First-principles data

We ran GGA-PBE on Cu1 Pt1 (P4/mmm) and found that its density of states N(E) averaged over approximately E_F ± 0.2 eV is 0.911 states/eV per atom, its average v_F is 4.057 10⁵ m/s and its energy per atom referenced to the CuPt-type structure is 38.66 meV atom⁻¹. When Hf1 S1 Se3 V1 (P3m1) is calculated with RPBE, the density of states N(E) averaged over approximately E_F ± 0.2 eV is 0.318 states/eV per atom, the near-E_F spin polarization is 67.24 % and the max. atomic spin moment m_s is 1.181 Bohr magnetons. We ran GGA-PBEsol on Ba2 F2 Fe1 Ga1 O4 (I4/mmm) and found that its density of states N(E) averaged over approximately E_F ± 0.2 eV is 0.387 states/eV per atom, its near-E_F spin polarization is -64.55 % and its max. atomic spin moment m_s is 3.455 Bohr magnetons. We ran DFT-LDA on ordered Al0.5Ga0.5As (P-3m1) and found that its density of states N(E) averaged over approximately E_F ± 0.2 eV is 0.450 states/eV per atom. When Cd1 Cu1 S2 (C2/m) (on the lattice of CuZnS2) is calculated with WC, the density of states N(E) averaged over approximately E_F ± 0.2 eV is 0.336 states/eV per atom and the average v_F is 5.329 10⁵ m/s. When Hf1 Mo1 N3 Ru1 (I4mm) is calculated with GGA-PBEsol, the density of states N(E) averaged over approximately E_F ± 0.2 eV is 0.749 states/eV per atom. When ordered Ta0.75Nb0.25C (Cmmm) (-3% uniaxial strain along [010], other dimensions held) is calculated with GGA-PBEsol, the density of states N(E) averaged over approximately E_F ± 0.2 eV is 0.327 states/eV per atom. We ran AM05+U on copper monoxide (CuO) (P4_2/mmc) and found that its density of states N(E) averaged over approximately E_F ± 0.2 eV is 0.489 states/eV per atom and its average v_F is 3.494 10⁵ m/s.